First-principles data

* monoclinic Al₃GaO₆ (Cm), N(O) defect (site 3 of 6), 1-in-24 replacement: HSE06@PBE (remark: doubtful: the result may have an error that comes from the set-up or the analysis) maximum site-projected spin moment 0.239 μB
* Li2MnO2 (P-3m1), N substituting for O, 25% N: PBEsol (remark: doubtful: differences from other cells or methods may come from unequal k-meshes, smearings or other settings) maximum site-projected spin moment 3.942 μB
* monoclinic Cs₂CrFeCl₆ (C2/m): LDA+U maximum site-projected spin moment 3.709 μB
* monoclinic BiVP₂Br₂ (Pm): PBE+D3(BJ) maximum site-projected spin moment 0.269 μB
* tetragonal BTaO₄ (I4₁/amd), Mo(Ta) defect, 1-in-6 replacement: PBEsol (remark: doubtful) maximum site-projected spin moment 0.766 μB
* InAl3N4 (P3m1), neutral In vacancy, 32-atom cell: r²SCAN maximum site-projected spin moment 0.607 μB
* alpha-LiH2N (I-4), neutral H vacancy (site 1 of 2), 32-atom cell: PBEsol (remark: doubtful) maximum site-projected spin moment 0.229 μB
* wurtzite AlP (P63mc), neutral Al vacancy, 36-atom cell: mBJ maximum site-projected spin moment 0.344 μB
* GeSiO4 (Cmmm), N substituting for O (next to 1 Ge and 2 Si), under +2% of biaxial strain in the (001) plane ({001} on the underlying tetragonal axes), 25% N: PBEsol (remark: doubtful) maximum site-projected spin moment 0.307 μB
* orthorhombic Mn₂FeSn (Ama2), (100) facet, 6.3-Å-thick slab: PBEsol maximum site-projected spin moment 3.207 μB
* Bi2TiWO8 (C2), N substituting for O (site 4 of 4), 12.5% N: PBE (remark: doubtful) maximum site-projected spin moment 0.513 μB
* orthorhombic HfVO₄ (Cmmm), (100) facet, 6.5-Å-thick slab: PBEsol maximum site-projected spin moment 1.019 μB
* LuTaO4 (P2/c), Ir substituting for Ta, 1 in 4: PBE (remark: doubtful) maximum site-projected spin moment 1.086 μB
* monoclinic CoC₂N₂S₂ (C2/m), free-standing 2D crystal, 1-layer: r2SCAN+rVV10 maximum site-projected spin moment 0.906 μB
* M'-YTaO4 (P2/c), neutral Ta vacancy, 24-atom cell: PBE (remark: doubtful) maximum site-projected spin moment 0.639 μB
* zinc-blende CdTe (F-43m), Sb substituting for Cd, 1 in 16: r2SCAN+D3(BJ) maximum site-projected spin moment 0.252 μB